First-principles data

At the PBEsol level, Sn2Si4CGe5 in R3 shows an E_f of 0.2 eV/atom. According to PBEsol, Ta3KRb2O9 in P3m1 has an E_f of -2.7 eV/atom. At the vdW-DF3-opt1 level, Zr5AgIn4 in P4/mmm (remark: doubtful: it includes the strain energy of another functional's geometry) shows an E_f of -0.3 eV/atom. According to PBEsol, GaMnSi in I4/mmm has an E_f of -0.3 eV/atom. According to r2SCAN+SOC, HgCd2SSe2 in P3m1 (remark: doubtful: it includes the strain energy of another functional's geometry) has an E_f of -0.6 eV/atom. At the HSE06+D3(BJ) level, Al4Se5S in Cm shows an E_f of -1.0 eV/atom. According to PBEsol, AuSrP in P-6m2 has an E_f of -0.9 eV/atom. According to r²SCAN, Sr3PtGa3Ge2 in P-62m has an E_f of -0.6 eV/atom. At the mBEEF level, MgK2GeS4 in I-42m (remark: doubtful: it includes the strain energy of another functional's geometry) shows an E_f of -1.2 eV/atom. According to LDA, Ru2MoZr3Si3 in Amm2 (remark: doubtful: it includes the strain energy of another functional's geometry) has an E_f of -0.9 eV/atom. At the r²SCAN level, Hg2Zn7CdS4Se6 in Cm shows an E_f of -0.7 eV/atom. At the HSE06 level, SrBa3Si6 in Amm2 (remark: doubtful: it includes the strain energy of another functional's geometry) shows an E_f of -0.4 eV/atom. At the PET-OMat-S (machine-learned potential) level, AuAsTe4 in C2/m shows an E_f of 0.0 eV/atom. According to r2SCAN+D3(BJ), an ultrathin sheet of WTaS3Te in Cm (number of layers: 1) has an E_f of -0.8 eV/atom. According to SCAN+rVV10, PtRu6 in R-3m (remark: doubtful: it includes the strain energy of another functional's geometry) has an E_f of 0.1 eV/atom. At the PBEsol level, W6Ta in I4/mmm shows an E_f of -0.1 eV/atom. According to HSE06, LaAgSeSO8 in P3m1 has an E_f of -1.6 eV/atom. According to vdW-DF-cx, Al2Ga5N7 in Imm2 (remark: doubtful: it includes the strain energy of another functional's geometry) has an E_f of -0.9 eV/atom. At the SevenNet-l3i5 (machine-learned potential) level, TiNi in Pnma shows an E_f of -0.4 eV/atom. Experimentally, TiNi (phase not stated) has a formation enthalpy of -15.9 kcal/mol, or -0.345 eV/atom (298 K). At the r2SCAN+SOC level, In5TiZr4 in P4/mmm (remark: doubtful: it includes the strain energy of another functional's geometry) shows an E_f of -0.4 eV/atom. At the r2SCAN+rVV10 level, Hf3Ti2S5Se5 in Cm shows an E_f of -1.6 eV/atom. According to PET-OMAD-S (machine-learned potential), Au3Ag2MgCa in C2 has an E_f of -0.4 eV/atom. According to r²SCAN, Ga3CuPd4Sr2 in P-4m2 has an E_f of -0.7 eV/atom. At the PBEsol level, Ag2ZrHf in P4mm shows an E_f of -0.2 eV/atom.